Computed values

DD-PBE0 run on monoclinic Cd2Cs2OSe2 (space group C2/m) finished: calculated band gap = 2.98 eV
DFT (LDA) run on tetragonal RhZr4Ge (space group I422) finished: density of states within about 0.2 eV of the Fermi level = 0.926 states/eV per atom
HSE12 run on monoclinic HfS2 (space group C2/m) finished: calculated smallest direct gap = 2.285 eV
DFT-PBEsol run on tetragonal SnCoCa (space group P4/nmm) finished: elastic constant C13 = 37.18 GPa, elastic constant C33 = 90.45 GPa, elastic constant C44 = 20.54 GPa, largest spin moment on one atom = 0.571 μB, Poisson's ratio (Hill average) = 0.279, longitudinal speed of sound in a polycrystal = 4.146 km/s